Calculated properties

[rev-vdW-DF2] SiH2N(CH3)2 adsorbed on Si-terminated Mo3Si(110): net Bader charge on the adsorbate = -0.51 e, work function change on adsorption (one adsorbate per 1.35 nm²) = -0.60 eV, highest harmonic wavenumber of the adsorbate = 3013 cm-1
[r²SCAN+rVV10] individual molybdenum atom adsorbed on W(110) with 1/4 ML of molybdenum embedded in the first atomic layer (remark: the added element's arrangement is assumed): distance to the nearest W atom (at its lowest site) = 2.44 Å, height above the clean surface's outermost atom (at its lowest site) = 1.82 Å, Bader charge (at its lowest site) = -0.11 e, magnitude of its Hirshfeld spin moment (at its lowest site) = 0.00 μB
[scalar-relativistic ωB97M-V] free pair of neutral niobium and tantalum atoms, lowest electronic state found, relative to the separated-atom limit (remark: not checked against measurements; lacks spin-orbit coupling, which matters here): interaction energy (1.8 Å apart) = -0.572 eV, interaction energy (2 Å apart) = -2.687 eV
[rev-vdW-DF2] SiF adsorbed on Rh(211), periodic surface cell of 1.07 square nanometres (remark: the surface itself rearranges): mean formation energy per adsorbate (12.2 per nm², against HF(g), SiH4(g) and H2(g)) = -2.88 eV
[harmonic transition-state theory on optB88-vdW//rev-vdW-DF2] the reaction Ti(N(CH3)2)2(NH2)Cl2* → Ti(N(CH3)2)2(HCl)(NH)Cl* on N/Ti-terminated TiN(100) (remark: the same calculation in rev-vdW-DF2 missed its lab check on barriers; only an estimate, as no saddle converged): log10 of the forward rate constant in s⁻¹ (200 °C) = -0.7, log10 of the forward rate constant in s⁻¹ (300 °C) = 1.9, log10 of the forward rate constant in s⁻¹ (400 °C) = 3.7, log10 of the backward rate constant in s⁻¹ (300 °C) = 12.4
[HSE06 on r²SCAN geometries] am-InGaZnO₄, O atom (bonded to 1 In, 1 Ga and 1 Zn; 3.92 Å from the defect) at interstitial H (charge -1; as H on metal; nearest metals Zn at 1.7 Å, Zn at 1.7 Å, Zn at 2.6 Å, Zn at 2.8 Å and Zn at 3.3 Å) (remark: such values missed their lab check; a learned potential made the glass; usually not the lowest form at this charge; includes a lasting rearrangement of the glass; the sign means little, as η is near 1): quadrupole coupling C_Q of ¹⁷O = 5.66 MHz
[HISS] +2 charged peroxide defect (self-trapped holes) in amorphous indium gallium zinc oxide (In:Ga:Zn = 1:2:1), in a few-Å radius around an O site at the VB edge, original nearest neighbors Ga 1.78 Å, Zn 1.96 Å, In 2.02 Å (remark: a learned potential made the glass; not checked against measurements, and a related check on crystals missed; a single hole may be bound too weakly; one site in one model; includes a lasting rearrangement of the glass): transition level below conduction band (+2/+1) = 2.03 eV, transition level above valence band (+2/+1) = 1.68 eV
[harmonic transition-state theory on RPBE//rev-vdW-DF2] reaction Ir(acac)* → Ir(CH3C(O)CC(CH3)O)* + H* on Ir(111), acac: acetylacetonate: log10 of the forward rate constant in s⁻¹ (200 °C) = 3.0, log10 of the forward rate constant in s⁻¹ (300 °C) = 4.8, log10 of the forward rate constant in s⁻¹ (400 °C) = 6.1, log10 of the backward rate constant in s⁻¹ (300 °C, per site at unit coverages) = 4.7
[PBEsol on HSE06 geometries] In-terminated InP(001)/Al₂O₃ heterostructure, model's 3 O atoms bonded to two Al in the amorphous Al2O3 in a stack (remark: atoms' shifts narrowly missed their lab check; one small model of the interface): mean initial-state O 1s binding-energy shift (relative to the mean line inside the amorphous Al2O3) = -0.79 eV, lowest initial-state O 1s binding-energy shift (relative to the mean line inside the amorphous Al2O3) = -0.98 eV, highest initial-state O 1s binding-energy shift (relative to the mean line inside the amorphous Al2O3) = -0.57 eV
[hybrid DFT (HSE06)] C (space group Fd-3m), Mo on C's site (remark: less sure for a partly filled d or f shell; a charge may not be stable; the host's gap may be too narrow): transition level above valence band (+2/+1) = 0.12 eV, transition level below conduction band (+2/+1) = 5.18 eV
[transition-state theory on optB88-vdW//r²SCAN+rVV10] 2×1-reconstructed Si(100) with both atoms of each dimer terminated by one H apiece, reaction AcOH → OAc* + H* (by O-H scission, opening one of the surface's Si-Si bonds; AcOH = acetic acid), supercell area 1.18 nm², p_gas = 10 Pa (remark: r2SCAN+rVV10 missed its lab check on sticking probabilities; with estimated vibrations): log10 of the net rate per site in s⁻¹, ignoring competing reactions (150 °C) = -12.8, log10 of the net rate per site in s⁻¹, ignoring competing reactions (250 °C) = -10.3, log10 of the net rate per site in s⁻¹, ignoring competing reactions (350 °C) = -8.6, log10 of the net rate per site in s⁻¹, ignoring competing reactions (450 °C) = -7.5
[r²SCAN + T-matrix and Boltzmann transport] monoclinic Ga₂O₃, Ca substituting for Ga (Ca_Ga), direction-averaged, octahedral Ga position, defect charge -1, N_defect = 1 x 10^20 cm^-3, carrier scattering of phonons omitted (remark: this method missed its lab check on dopants that give free carriers; the defect's scattering is probably a little low; probably a little high, from the phonon mesh): reduction of the lattice thermal conductivity at 300 K = 11 %, added thermal resistivity at 300 K = 6.8 m K/kW
[hybrid DFT (HSE06)] α-quartz SiO₂, vacancy–H defect pair (v_Si–Hᵢ), charge -2, spin 1/2, about C1 symmetry, nucleus: H with 1 O at 1.07 Å, part of the defect, 2.52 Å from the atom with the most spin: principal ¹H hyperfine value (smallest in size) = -3.63 MHz, principal ¹H hyperfine value (middle in size) = -5.53 MHz, principal ¹H hyperfine value (largest in size) = 9.79 MHz
[HISS] monoclinic HfO2 (space group P21/c), S on O's site, on the O site with 3 Hf neighbours at a mean 2.08 Å, net spin 0 μB at charge 0 and 1 μB at charge -1 (remark: the host also self-traps holes; such values missed their lab check): emission width at 0 K (hole capture at charge -1) = 0.53 eV
[LAK on r²SCAN geometries] amorphous Ga-Zn-O with Ga:Zn = 1:1, O atom (neighbours Ga at 1.86 Å (which has 4 O), Ga at 1.91 Å (4 O), Zn at 1.97 Å (3 O); 2.43 Å from the defect) at an O vacancy (charge +1; the missing O was bonded to 1 Ga and 3 Zn; nearest metals Zn at 1.9 Å, Zn at 1.9 Å, Ga at 2.0 Å, Zn at 2.1 Å and Zn at 3.7 Å) (remark: a learned potential made the glass; this form is never the stable one in HSE06): net s spin on the atom (in its PAW sphere) = 0.009 electrons, net p spin on the atom (in its PAW sphere) = 0.048 electrons
[transition-state theory on rev-vdW-DF2//r²SCAN+rVV10] amorphous Ta₂O₅ with 4.7×10¹⁴ OH/cm², reaction O-[C5H13O2Si]* + Hf(NMe2)4 → O-Hf(NMe2)3* + [C5H13O2Si]NMe2 (Hf(NMe2)4 = tetrakis(dimethylamido)hafnium) at a full inhibitor layer of trimethoxy(propyl)silane (bound by Si(nPr)(OMe)3 + H* → SiC5H13O2* + CH4O; 1.6 per nm²), less one molecule per cell,, supercell area 1.27 nm², p_gas = 10 Pa (remark: not checked against measurements; from a constrained structure, not a true saddle; one patch of a glass that a learned potential made; other bonds change too; the slab has a lower form; with estimated vibrations): log10 of the net rate per site in s⁻¹, ignoring competing reactions (150 °C) = -19.0, log10 of the net rate per site in s⁻¹, ignoring competing reactions (250 °C) = -16.6, log10 of the net rate per site in s⁻¹, ignoring competing reactions (350 °C) = -15.1
[ωB97M(2)//PBE0-D3(BJ)] gas-phase reaction AsH2(SH) → AsH + H2S (remark: not checked against measurements): reaction enthalpy at 298 K = 166.2 kJ/mol
[PBE0-D3(BJ)] the gas-phase reaction TiCl2(OiPr)2 → TiCl2(OiPr) + OiPr: Ti-O distance to the leaving ligand in the reactant = 1.748 Å, total Wiberg-Mayer bond order to the leaving ligand = 1.13, relaxed force constant of the bond that breaks = 401 N/m, Bader charge on the leaving ligand in the reactant = -0.48 e, electronic dissociation energy to unrelaxed fragments = 434 kJ/mol
[RPBE//rev-vdW-DF2] the reaction Mo(CH3NCH2)(N(CH3)2)* → Mo(N(CH3)2)* + CH3NCH2* on Mo/N-terminated β-Mo2N(001) (remark: this method puts whole depositions too far uphill): reaction energy (each species adsorbed separately) = 0.75 eV
[PBEsol on r²SCAN+rVV10 geometries] Y in place of Hf paired with a vacancy of O at the 180° domain wall on (100) in polar orthorhombic (Pca21) HfO2, with the tetragonal pattern kept and the polar layers in register, charge +1, defect at (0, 0, 0) and (0.25, -0.25, 0.25) of the non-polar parent's cell, 3-fold O site, one defect per 51 Å² of wall, wall moving with oxygen staying in its cation tetrahedron (remark: not checked against measurements; depends on the cell's width): barrier for the same area of wall without the defect = 0.321 eV
[rev-vdW-DF2] Zr₇P₄ (space group C2/m, no. 12) (remark: not checked against measurements): harmonic free energy of formation at 200 °C (from solid Zr and black phosphorus) = -1.195 eV/atom, harmonic free energy of formation at 300 °C (from solid Zr and black phosphorus) = -1.188 eV/atom, harmonic free energy of formation at 400 °C (from solid Zr and black phosphorus) = -1.182 eV/atom
[PBEsol ΔSCF on r²SCAN+rVV10 geometries] amorphous Al₂O₃ with a surface fluorine density of 7.2 nm⁻², surface Al atom (bonded to F and 3 O; 1.6 Å below the adsorbate-free surface's top heavy atom) beside intact adsorbed H2S, surface coverage 0.90 nm⁻² (remark: its lab check passed, but had no case like this; one small patch, and a learned potential made the glass; the surface is metastable, as it has a lower form; a bond of the surface opens): core-level Al 2p3/2 binding-energy shift (relative to the substrate's own line) = -0.13 eV
[PBE0-D3(BJ) on r²SCAN+rVV10 geometries] a-SiCN:H with 39 at.% H (modeled as Si₃₆N₂₂C₂₈H₅₄), reaction Si-N + H2 → Si-H + H-N of one molecule with one Si-N bond, single representative site, Si-N length 1.73 Å, attacked Si coordination 2 N + 2 C, leaving N coordination 1 H + 2 Si, angles at N of 121 and 123 deg to the bond (remark: the glass is a bond-switching model): computed gap of the cell at Γ (before the molecule comes) = 5.67 eV, computed gap of the cell at Γ (with the molecule beside it, before it reacts) = 5.67 eV, computed gap of the cell at Γ (at the transition state) = 5.64 eV, computed gap of the cell at Γ (in the product) = 5.69 eV
[r²SCAN+rVV10] monoclinic Hf₀.₅Zr₀.₅O₂ (P21/c) alloyed with Ce at 9.38% of the metal sites, no applied stress, one SQS realization with cell contents Zr₁₅Hf₁₄Ce₃O₆₄ (remark: not checked against measurements): mean optical permittivity = 4.92